formula	symmetry	theory	remark	result
bismuth vanadate	Ama2, No. 40	r²SCAN	-	modulus of rigidity 44 GPa; Young's modulus 103 GPa
Fe1 O6 Rh1 S1	P-1, No. 2	r2SCAN+U+rVV10	-	max. atomic moment 3.83 μ_B; net magnetization 0.00 T; energy change from FM to the most stable non-FM ordering -5 meV per magnetic atom
Ga4 O8 V1	C2/m, No. 12	HSE	the magnetic order is undecided	net magnetic moment μ 0.1 μB/atom
Al1 Cr2 La2 N5	P-1, No. 2	r²SCAN	-	formation energy -1.2 eV atom⁻¹